Calculated properties

crystal & space group & system & method & remark & result \\
\hline
β-Si3N4(0001) with 6.0 NH2 and 6.0 NH per nm² & - & band of the antisymmetric C-H stretch of CH3 bonded to C (12 modes per cell) at the reacting site after the step N-H* + Mo(NtBu)2(NMe2)2 → N-Mo(NtBu)2(NMe2)* + HNMe2, 1.5 nm² cell & GGA-PBEsol & the product may have lower forms & d_avg of the bonds involved in the stretching mode 1.103 Å \\
Si-O bond breaking by H2O in the water-solvated SiF₃-OSiH₃ cluster model of SiO₂ & - & model with 2 extra explicit waters, reacting associatively in pure water & PBE0-D3(BJ)/SMD//B3LYP-D4 & this method missed its lab check & activation free energy at 25 °C (largest rise from the reactants or any earlier minimum) 35.0 kJ mol⁻¹; log10(k_Eyring/s⁻¹) per bond at 25 °C in pure water 6.7 \\
[Cu(Me-amd)]2 + CH₃CH₂OH thermal ALD process for Cu on Cu(111) & - & doses: 10 Pa for 2 s then 100 Pa for 10 s, with 5 s purges, Me-amd: N,N'-dimethylacetamidinate & a mean-field microkinetic model on rev-vdW-DF2 (worse than guessing on published processes) & this model missed its lab check; the precursor already loosens a ligand as it lands; the model has no sink for the precursor's carbon, so any that stays limits growth; unlimited, CVD-like growth from an endless supply of gas, with solid C favoured & net Cu deposition per ALD cycle at 400 °C 240000 atoms/nm² \\
α-aluminum oxide & - & substitutional N impurity at the O site (N_O), spin magnetic moments of 1 and 0 μB in charge states +2 and +1, respectively & DD-r2SCAN & the spin is unsure; such values missed their lab check & PL FWHM (0 K, electron capture, initial charge +2) 0.89 eV \\
CuAl2 & I4/mcm & Os on Cu's site & PBEsol on r2SCAN geometries & not checked against measurements & heat of solution of osmium (references: bulk Os and bulk Cu) -0.29 eV \\
a-GaZnO (Ga:Zn = 1:1) & - & Ga atom (with a share of the trapped electrons; neighbours O at 1.84, 1.89 and 1.94 Å; nearest metal Ga at 2.47 Å; 4.33 Å from the defect) at interstitial H (charge -1; as a hydroxyl; nearest metals Zn at 2.4 Å, Zn at 2.5 Å, Ga at 2.6 Å, Zn at 2.7 Å and Ga at 2.9 Å) & r2SCAN ΔSCF & not checked against measurements; a learned potential made the glass; metals trap two of the electrons; without the cell's charged background, about 0.2 eV higher per unit of positive charge & gallium 2p core-level binding energy minus its mean value in the film without defects -0.69 eV \\
initially bare InP(110), after adsorbing 6.1 HCl per nm² & - & removal of one surface atom as InCl3(g), 1.47 nm² cell & RPBE//r2SCAN+rVV10 & not checked against measurements; a rebuilt layer, which a real surface needn't reach; an upper bound & removal energy of the most easily removed site found, with surface species providing any ligands 0.63 eV \\
zirconium nitride (ZrN) & Fm3̄m, No. 225 & substitutional Ir impurity at the Zr site (Ir_Zr), chemical potentials bounded by the elemental phases or spontaneous vacancy formation, competing compounds not considered & optB86b-vdW on r2SCAN geometries & not checked against measurements & solution energy of Ir under Zr-rich conditions, relative to bulk Ir 5.36 eV; solution energy of Ir under N-rich conditions, relative to bulk Ir 2.54 eV \\
bare W(110) & - & Se atom (bonded to 4 W of the surface) of reacted H2Se (split into Se (on W) and 2 × H (on W)), coverage 0.88 per nm² & r2SCAN+rVV10 & other products may be lower & smallest r(Se–W) to a substrate atom 2.53 Å; longest Se–W(surf) bond length 2.91 Å; height above the topmost non-hydrogen atom of the adsorbate-free surface 1.9 Å \\
tetragonal MoSi₂(110)/graphene-bilayer coincidence interface with Al replacing Mo & - & area per solute 0.71 nm², commensurate at 4:13 surface cells, twist angle of 13.9°, in-plane strains of 2.1% and 1.8% in the graphene & r2SCAN+rVV10 & not checked against measurements; an idealized interface, with no sites tried inside the graphene & ΔEFS of a substitutional solute, bulk MoSi₂ site to MoSi₂ fracture surface (negative if bound) -3.23 eV \\
baddeleyite-type hafnia & - & F-Ti pair (F_O–Ti_Hf), charge 0, spin 1/2, on the O site with 3 Hf at a mean 2.08 Å, about C1 symmetry, nucleus: O with 1 Ti at 2.12 Å and 3 Hf at 2.12 to 2.22 Å, 2.12 Å from the atom with the most spin & HSE & - & oxygen-17 hyperfine interaction tensor eigenvalue closest to zero -0.68 MHz; oxygen-17 hyperfine interaction tensor eigenvalue with the middle absolute value 3.23 MHz; largest-magnitude principal value of the ¹⁷O hyperfine tensor 4.24 MHz; core spin-polarisation contribution to A_iso(¹⁷O) -0.10 MHz \\
Pt(111) with a quarter monolayer of O adsorbed at fcc hollows in a (2×2) pattern & - & Si atom (in C3H9Si; bonded to 3 C, and to O of the surface) of reacted SiMe3Cl (split into C3H9Si (on O) and Cl (on Pt)), 0.94 nm⁻² coverage & r2SCAN ΔSCF on r2SCAN+rVV10 geometries & not checked against measurements; other products may be lower & vacuum-referenced Si 2p3/2 binding-energy shift (work function of the adsorbate-free surface added) vs. Si bonded to 3 C and Cl in gas-phase trimethylsilyl chloride -1.07 eV; initial-state part of the Si 2p3/2 shift (relative to Si bonded to 3 C and Cl in gaseous SiMe3Cl, after adding the adsorbate-free surface's work function) 0.69 eV; final-state (screening) part of the Si 2p3/2 shift (relative to Si bonded to 3 C and Cl in gaseous SiMe3Cl, after adding the adsorbate-free surface's work function) -1.76 eV \\
reaction Pt(CH3)2(CO)2* → Pt(CH3)2(CO)* + CO* on Si-terminated PtSi(011) (axes b < a < c) precovered with 5.7 I per nm² & - & cell cross-section 1.58 nm^2 & optB88-vdW//rev-vdW-DF2 & the same calculation in rev-vdW-DF2 missed its lab check on clean surfaces' barriers; the barrier may be too high, as the path starts above the reactants' lowest state; no saddle was found on the path; it binds differently on the clean surface & change in energy of the proposed path's highest point on going from the clean to the covered surface, both measured from the gas 1.18 eV \\
amorphous In-Ga-Zn oxide (In:Ga:Zn = 1:1:2) & - & O atom (bonded to 2 Ga and 2 Zn; to 2 Ga and 1 Zn without the defect; 3.01 Å from the defect) at an O vacancy (charge 0; the missing O was bonded to 2 In and 1 Ga; nearest metals Ga at 1.5 Å, In at 1.7 Å, In at 2.2 Å, Ga at 3.3 Å and Ga at 3.5 Å) & r²SCAN & such values missed their lab check; a learned potential made the glass & C_Q (e²qQ/h) of ¹⁷O 3.12 MHz; asymmetry parameter of the nuclear quadrupole interaction 0.81 \\
zinc-blende CdTe & F-43m & vacancy of Te next to interstitial H, charge -1, C2v symmetry, local vibrational mode: the 2nd highest of 3, a bend or wag of H across its bonds to Cd and Cd & r²SCAN & the cell may be too small & deuterium isotopic shift Δν in the harmonic approximation (D substituted for the defect H) -166.3 cm⁻¹; ν(H)/ν(D) (harmonic, H → D at the defect) 1.409 \\
amorphous In-Ga-Zn oxide (In:Ga:Zn = 2:3:1) & - & O atom (bonded to 1 In and 2 Ga; 2.78 Å from the defect) at interstitial H (charge +1; as a hydroxyl; nearest metals Ga at 2.4 Å, Ga at 2.5 Å, Ga at 2.6 Å, In at 2.8 Å and Zn at 2.8 Å) & LAK on r2SCAN geometries & such values missed their lab check; a learned potential made the glass & C_Q (e²qQ/h) of ¹⁷O 4.28 MHz \\